We ran MS2 on cubic RhKCs₂F₆ in Fm-3m and found that its volume is 18.9 Å3/atom.

When tetragonal AlInTi₂ in P4/mmm ((100)-plane biaxial strain: +0.8%) is calculated with r²SCAN, the DOS within ~0.2 eV of E_F is 0.746 states/eV per atom, the mean Fermi velocity ⟨v_F⟩ is 3.396 10⁵ m/s, the energy relative to the unstrained structure is 1.722 meV per atom and the mean in-plane stress σ_∥ (positive = tensile) is 1.868 GPa.